Q: What does DFT (r2SCAN) give for a neutral vacant Cl site (site 1 of 2) in Ni₂RbCsCl₆ (P-6m2, hexagonal) (30 atoms/cell)?
A: The calculated maximum gap around the Fermi energy is 1.113 eV and the calculated ε(lowest unoccupied) − ε(highest occupied) is 0.550 eV.

Task: estimate the WC result for an Au atom occupying a Pt lattice site (next to 3 Ge, 4 Pd and 3 Si) in Pd₂Pt₂GeSi₃ (Pm, monoclinic) (x_Au = 25%).
Answer: electronic density of states near the Fermi level (within about 0.4 eV) 0.305 states/eV per atom

Q: What does revPBE give for the (11-20) surface plane of KNaCl₂ (R-3m, rhombohedral) (film 10.6 angstroms in thickness)?
A: The conduction band minimum below the vacuum level is 1.46 eV.

Task: estimate the r2SCAN+D4 result for the (001) surface plane of θ-aluminium oxide (film 16.4 angstroms in thickness).
Answer: calculated smallest direct gap 3.584 eV
In experiments on bulk Al2O3 (α, R-3c), the band gap is 8.8 eV (300 K).

Task: estimate the DFT (LDA) result for the (001) surface plane of cubic zirconium monocarbide (film 7.1 angstroms in thickness) (remark: doubtful: it includes the strain energy of another functional's geometry).
Answer: surface energy 1.99 J m⁻²
When ZrC (Fm-3m) is measured, the mean surface energy is 0.9 J/m².

Q: What does DFT (PBEsol) give for Al₅PAs₄ (I-4, tetragonal)?
A: The elastic stiffness c13 is 56.85 GPa, the elastic stiffness c33 is 111.7 GPa, the elastic stiffness c44 is 52.85 GPa, the Poisson's ratio νH in the Hill approximation is 0.271, the Vickers hardness (empirical model) is 6.129 GPa and the longitudinal sound velocity vl (polycrystalline) is 6.119 km/s.

Task: estimate the PET-MAD-S 1.6+D3(BJ) (machine-learned potential) result for a two-dimensional (2D) nanosheet of Sn₄S₄Te₃Se (P3m1, trigonal) (2-layer slab).
Answer: cleaving energy 0.33 J m⁻²

Task: estimate the DFT (r2SCAN) result for a N atom occupying a C lattice site (site 6 of 6) in MoSi₅C₆ (Cm, monoclinic) (1 of 18 replaced).
Answer: electronic density of states near the Fermi level (within about 0.4 eV) 0.179 states/eV per atom

Task: estimate the HSE06@PBE result for KAuCl₄ (potassium gold(III) chloride) (I4/mcm, tetragonal).
Answer: calculated bandgap energy 2.81 eV

Q: What does hybrid DFT (HSE06) give for a (010) film of SiO2 (about 9 Å thick, with S for the outermost O)?
A: The calculated bandgap energy is 2.22 eV.

Task: estimate the PET-OMat-S (machine-learned potential) result for a neutral Te-on-Pd antisite in PdTeSe (P3m1) (27-atom cell, from the pure elements).
Answer: energy of formation 1.36 eV

Task: estimate the DFT (r2SCAN) result for VHfS₄ (P2/m, monoclinic).
Answer: magnetization M 0.17 μB per atom

Q: What does DFT (r2SCAN) give for a Ge atom occupying an Al lattice site in CsCl-type NiAl (1 of 16 replaced)?
A: The unit-cell edge length a is 2.863 Å, the mean dopant-site bond length (CN = 8) is 2.462 Å and the relative change in mean atomic volume is 0.147 %.

Q: What does DFT (PBE) give for the (11-20) surface plane of In₂PAs (R3m, rhombohedral) (film 8.6 angstroms in thickness)?
A: The IP is 5.07 eV.

Task: estimate the PBE+D3(BJ) result for a Hg atom occupying a Ga lattice site in GaInSe₂ (P6₃mc, hexagonal) (-1.5% (0001) epitaxial strain, dopant fraction 1/8) (remark: doubtful).
Answer: substitution energy 1.31 eV

Q: What does DFT (PBE) give for the (010) surface plane of GaIn₂Sb₃ (Imm2, orthorhombic) (film 20.3 angstroms in thickness) (remark: doubtful: it includes the strain energy of another functional's geometry)?
A: The surface energy is 0.37 J m⁻².